Computed values

[r2SCAN] interstitial F segregated to the B20 CoSi(001)/TiN(111) interface with N termination of the TiN, energetically preferred interstitial site, solute coverage of one atom per 1.15 nm², surface unit cells matched 6:15, relative rotation 0°, 1.5% and -2.4% strain on TiN (remark: not checked against measurements; an idealized interface, with no sites tried inside the TiN; may not be fully relaxed; the host has moments that may be an artifact; the interface was relaxed in a higher electronic state): ΔE_seg (bulk interstitial reference in CoSi, negative = segregation favored) = -4.14 eV
[r2SCAN] interstitial O at the coincidence interface of B20 CoSi(001) with Ta-terminated WC-type TaN(0001), one solute atom per 1.54 nm², matched at 8:21 surface cells, rotated by 0°, TaN strained by -0.5% and -1.5% (remark: not checked against measurements; an idealized interface, with no sites tried inside the TaN; may not be fully relaxed; the host has moments that may be an artifact; the interface was relaxed in a higher electronic state): lowest segregation energy relative to an interstitial site in bulk CoSi (negative = favored) = -3.69 eV
[PBEsol] interstitial O at the coincidence interface of B20 CoSi(001) with Ti(0001), one solute per 1.15 nm² of interface, lattice-matched at 6:15 surface cells with a 0° twist, mismatch strain of 3.4% and -0.5% taken up by Ti (remark: not checked against measurements; an idealized interface, with no sites tried inside the Ti; the partner has distorted; the interface was relaxed in a higher electronic state): lowest segregation energy relative to an interstitial site in bulk CoSi (negative = favored) = -5.97 eV